Computed values

crystal  space group  case  theory  remark  ω$_{max}$(Γ) [cm-1]
tetragonal MgAg$_{2}$SiS$_{4}$  I$\bar{4}$2m  at 4 GPa  PBEsol  without LO-TO splitting  523
1T-GeI$_{2}$  -  -  r²SCAN+rVV10  without LO-TO splitting  178